Simulation summary

Formula	Space group	Theory	Reflectivity at 450 nm [%]	Reflectivity at 550 nm [%]	Reflectivity at 633 nm [%]	Reflectivity at 650 nm [%]
Zr2Au2In	P4/mbm	r²SCAN	53	54	53	54
Zr₂RuGa₃	No. 194	r²SCAN	47	49	53	54
CaRh4In6	I-42m	r²SCAN	44	56	57	58
ordered Hf₀.₅Zr₀.₅N	No. 166	r²SCAN	81	91	93	94
Ti₂FeCoPt₂Al₂	No. 115	r²SCAN	50	48	46	47
Cu₃AgZn₂	No. 12	r²SCAN	48	76	93	94
La8Ag2Au	C2/m	r²SCAN	63	68	69	68
PtGeBi	No. 198	r²SCAN	65	60	60	60
CeFe₂Ge₂	No. 139	r²SCAN	43	49	52	53
TiMn₄Al₃	No. 123	r²SCAN	46	50	52	52
ordered Cu₂In₀.₅Ga₀.₅	No. 12	r²SCAN	61	61	60	61
HfZrZn₂In	No. 38	r²SCAN	51	51	52	52
Sc6GeAs3S2	C2/m	r²SCAN	38	38	37	37
La₃Rh₃Zn	No. 63	r²SCAN	51	51	54	54
Sc₂PtCuGa₄	No. 38	r²SCAN	50	53	54	54
La₂Ni₂Pd	No. 127	r²SCAN	53	56	56	57